gaseous Ti(CH3CH(CH3)O)4, 10 Pa in 100 Pa N2 by unimolecular rate theory on ωB97M(2)//PBE0-D3(BJ) (remark: the same calculation in ωB97M-V missed its lab check on main-group rates) => base-10 logarithm of the total one-step unimolecular dissociation rate in s⁻¹ at 100 °C -13.6, base-10 logarithm of the total one-step unimolecular dissociation rate in s⁻¹ at 200 °C -7.8, base-10 logarithm of the total one-step unimolecular dissociation rate in s⁻¹ at 300 °C -4.0, base-10 logarithm of the total one-step unimolecular dissociation rate in s⁻¹ at 400 °C -1.3, thermal decomposition temperature, defined by k = 0.01 s⁻¹ for total one-step unimolecular decomposition 370 °C
gaseous Zr(CH3O)(MeCp)2(CH3), 10 Pa in 100 Pa N2 by unimolecular rate theory on r²SCAN-D4//PBE0-D3(BJ) (remark: the same calculation in ωB97M-V missed its lab check on main-group rates) => base-10 logarithm of the total one-step unimolecular dissociation rate in s⁻¹ at 100 °C -5.7, base-10 logarithm of the total one-step unimolecular dissociation rate in s⁻¹ at 200 °C -1.9, base-10 logarithm of the total one-step unimolecular dissociation rate in s⁻¹ at 300 °C 0.6, base-10 logarithm of the total one-step unimolecular dissociation rate in s⁻¹ at 400 °C 2.4, thermal decomposition temperature, defined by k = 0.01 s⁻¹ for total one-step unimolecular decomposition 195 °C
gaseous Zn(C2H5)(acac), 10 Pa in 100 Pa of N2, acac: acetylacetonate by unimolecular rate theory on CCSD(T)//PBE0-D3(BJ) (remark: the same calculation in ωB97M-V missed its lab check on main-group rates) => base-10 logarithm of the total one-step unimolecular dissociation rate in s⁻¹ at 100 °C -15.5, base-10 logarithm of the total one-step unimolecular dissociation rate in s⁻¹ at 200 °C -9.5, base-10 logarithm of the total one-step unimolecular dissociation rate in s⁻¹ at 300 °C -5.6, base-10 logarithm of the total one-step unimolecular dissociation rate in s⁻¹ at 400 °C -2.8, thermal decomposition temperature, defined by k = 0.01 s⁻¹ for total one-step unimolecular decomposition 430 °C
gaseous BHF2, 10 Pa in 100 Pa N2 by unimolecular rate theory on ωB97M-V//PBE0-D3(BJ) (remark: this method missed its lab check on main-group rates) => base-10 logarithm of the total one-step unimolecular dissociation rate in s⁻¹ at 100 °C -46.3, base-10 logarithm of the total one-step unimolecular dissociation rate in s⁻¹ at 200 °C -34.0, base-10 logarithm of the total one-step unimolecular dissociation rate in s⁻¹ at 300 °C -26.1, base-10 logarithm of the total one-step unimolecular dissociation rate in s⁻¹ at 400 °C -20.5
gaseous Al(C2H5)Br2, 10 Pa in 100 Pa of N2 by unimolecular rate theory on ωB97M(2)//PBE0-D3(BJ) (remark: the same calculation in ωB97M-V missed its lab check on main-group rates) => base-10 logarithm of the total one-step unimolecular dissociation rate in s⁻¹ at 100 °C -10.0, base-10 logarithm of the total one-step unimolecular dissociation rate in s⁻¹ at 200 °C -5.2, base-10 logarithm of the total one-step unimolecular dissociation rate in s⁻¹ at 300 °C -2.1, base-10 logarithm of the total one-step unimolecular dissociation rate in s⁻¹ at 400 °C 0.2, thermal decomposition temperature, defined by k = 0.01 s⁻¹ for total one-step unimolecular decomposition 305 °C
gaseous Zn(C2H5)Cl, 10 Pa in 100 Pa N2 by unimolecular rate theory on ωB97M-V//PBE0-D3(BJ) (remark: this method missed its lab check on main-group rates) => base-10 logarithm of the total one-step unimolecular dissociation rate in s⁻¹ at 100 °C -18.0, base-10 logarithm of the total one-step unimolecular dissociation rate in s⁻¹ at 200 °C -11.4, base-10 logarithm of the total one-step unimolecular dissociation rate in s⁻¹ at 300 °C -7.1, base-10 logarithm of the total one-step unimolecular dissociation rate in s⁻¹ at 400 °C -4.0, thermal decomposition temperature, defined by k = 0.01 s⁻¹ for total one-step unimolecular decomposition 485 °C
gaseous Ir(MeCp)(cod), 10 Pa in 100 Pa of N2, cod: 1,5-cyclooctadiene by unimolecular rate theory on ωB97M(2)//PBE0-D3(BJ) (remark: the same calculation in ωB97M-V missed its lab check on main-group rates; faster routes may be missing) => base-10 logarithm of the total one-step unimolecular dissociation rate in s⁻¹ at 100 °C -35.3, base-10 logarithm of the total one-step unimolecular dissociation rate in s⁻¹ at 200 °C -23.7, base-10 logarithm of the total one-step unimolecular dissociation rate in s⁻¹ at 300 °C -16.8, base-10 logarithm of the total one-step unimolecular dissociation rate in s⁻¹ at 400 °C -12.2, thermal decomposition temperature, defined by k = 0.01 s⁻¹ for total one-step unimolecular decomposition 765 °C
gaseous Al(CH3CH(CH3)O)Cl2, 10 Pa in 100 Pa N2 by unimolecular rate theory on CCSD(T)//PBE0-D3(BJ) (remark: the same calculation in ωB97M-V missed its lab check on main-group rates) => base-10 logarithm of the total one-step unimolecular dissociation rate in s⁻¹ at 100 °C -6.2, base-10 logarithm of the total one-step unimolecular dissociation rate in s⁻¹ at 200 °C -1.3, base-10 logarithm of the total one-step unimolecular dissociation rate in s⁻¹ at 300 °C 1.3, base-10 logarithm of the total one-step unimolecular dissociation rate in s⁻¹ at 400 °C 3.1, thermal decomposition temperature, defined by k = 0.01 s⁻¹ for total one-step unimolecular decomposition 180 °C
gaseous Al(CH3CH(CH3)O)(C2H5)2, 10 Pa in 100 Pa N2 by unimolecular rate theory on PBE0-D3(BJ) (remark: the same calculation in ωB97M-V missed its lab check on main-group rates) => base-10 logarithm of the total one-step unimolecular dissociation rate in s⁻¹ at 100 °C -7.9, base-10 logarithm of the total one-step unimolecular dissociation rate in s⁻¹ at 200 °C -3.5, base-10 logarithm of the total one-step unimolecular dissociation rate in s⁻¹ at 300 °C -0.6, base-10 logarithm of the total one-step unimolecular dissociation rate in s⁻¹ at 400 °C 1.5, thermal decomposition temperature, defined by k = 0.01 s⁻¹ for total one-step unimolecular decomposition 245 °C
gaseous SiH3OH, 10 Pa in 100 Pa N2 by unimolecular rate theory on ωB97M(2)//PBE0-D3(BJ) (remark: the same calculation in ωB97M-V missed its lab check on main-group rates) => base-10 logarithm of the total one-step unimolecular dissociation rate in s⁻¹ at 100 °C -25.5, base-10 logarithm of the total one-step unimolecular dissociation rate in s⁻¹ at 200 °C -17.3, base-10 logarithm of the total one-step unimolecular dissociation rate in s⁻¹ at 300 °C -11.9, base-10 logarithm of the total one-step unimolecular dissociation rate in s⁻¹ at 400 °C -8.2, thermal decomposition temperature, defined by k = 0.01 s⁻¹ for total one-step unimolecular decomposition 675 °C
gaseous AlH2(CH3), 10 Pa in 100 Pa N2 by unimolecular rate theory on PBE0-D3(BJ) (remark: the same calculation in ωB97M-V missed its lab check on main-group rates) => base-10 logarithm of the total one-step unimolecular dissociation rate in s⁻¹ at 100 °C -24.9, base-10 logarithm of the total one-step unimolecular dissociation rate in s⁻¹ at 200 °C -16.9, base-10 logarithm of the total one-step unimolecular dissociation rate in s⁻¹ at 300 °C -11.6, base-10 logarithm of the total one-step unimolecular dissociation rate in s⁻¹ at 400 °C -7.9, thermal decomposition temperature, defined by k = 0.01 s⁻¹ for total one-step unimolecular decomposition 650 °C
gaseous AlH(CH3)Br, 10 Pa in 100 Pa N2 by unimolecular rate theory on PBE0-D3(BJ) (remark: the same calculation in ωB97M-V missed its lab check on main-group rates) => base-10 logarithm of the total one-step unimolecular dissociation rate in s⁻¹ at 100 °C -23.5, base-10 logarithm of the total one-step unimolecular dissociation rate in s⁻¹ at 200 °C -15.7, base-10 logarithm of the total one-step unimolecular dissociation rate in s⁻¹ at 300 °C -10.7, base-10 logarithm of the total one-step unimolecular dissociation rate in s⁻¹ at 400 °C -7.1, thermal decomposition temperature, defined by k = 0.01 s⁻¹ for total one-step unimolecular decomposition 620 °C
gaseous CH3N(CH3)CHO, 10 Pa in 100 Pa N2 by unimolecular rate theory on PBE0-D3(BJ) (remark: the same calculation in ωB97M-V missed its lab check on main-group rates; faster routes may be missing) => base-10 logarithm of the total one-step unimolecular dissociation rate in s⁻¹ at 100 °C -33.9, base-10 logarithm of the total one-step unimolecular dissociation rate in s⁻¹ at 200 °C -23.7, base-10 logarithm of the total one-step unimolecular dissociation rate in s⁻¹ at 300 °C -16.9, base-10 logarithm of the total one-step unimolecular dissociation rate in s⁻¹ at 400 °C -11.9, thermal decomposition temperature, defined by k = 0.01 s⁻¹ for total one-step unimolecular decomposition 745 °C
gaseous AlH2(dmap), 10 Pa in 100 Pa of N2, dmap: 1-dimethylamino-2-propoxide by unimolecular rate theory on ωB97M-V//PBE0-D3(BJ) (remark: this method missed its lab check on main-group rates) => base-10 logarithm of the total one-step unimolecular dissociation rate in s⁻¹ at 100 °C -19.4, base-10 logarithm of the total one-step unimolecular dissociation rate in s⁻¹ at 200 °C -12.5, base-10 logarithm of the total one-step unimolecular dissociation rate in s⁻¹ at 300 °C -8.0, base-10 logarithm of the total one-step unimolecular dissociation rate in s⁻¹ at 400 °C -4.7, thermal decomposition temperature, defined by k = 0.01 s⁻¹ for total one-step unimolecular decomposition 500 °C
gaseous Al(acac)(CH3)2, 10 Pa in 100 Pa of N2, acac: acetylacetonate by unimolecular rate theory on PBE0-D3(BJ) (remark: the same calculation in ωB97M-V missed its lab check on main-group rates) => base-10 logarithm of the total one-step unimolecular dissociation rate in s⁻¹ at 100 °C -17.7, base-10 logarithm of the total one-step unimolecular dissociation rate in s⁻¹ at 200 °C -11.3, base-10 logarithm of the total one-step unimolecular dissociation rate in s⁻¹ at 300 °C -7.1, base-10 logarithm of the total one-step unimolecular dissociation rate in s⁻¹ at 400 °C -4.1, thermal decomposition temperature, defined by k = 0.01 s⁻¹ for total one-step unimolecular decomposition 495 °C
gaseous Al(N(CH3)2)(C2H5)2, 10 Pa in 100 Pa N2 by unimolecular rate theory on PBE0-D3(BJ) (remark: the same calculation in ωB97M-V missed its lab check on main-group rates) => base-10 logarithm of the total one-step unimolecular dissociation rate in s⁻¹ at 100 °C -8.7, base-10 logarithm of the total one-step unimolecular dissociation rate in s⁻¹ at 200 °C -4.1, base-10 logarithm of the total one-step unimolecular dissociation rate in s⁻¹ at 300 °C -1.1, base-10 logarithm of the total one-step unimolecular dissociation rate in s⁻¹ at 400 °C 1.1, thermal decomposition temperature, defined by k = 0.01 s⁻¹ for total one-step unimolecular decomposition 265 °C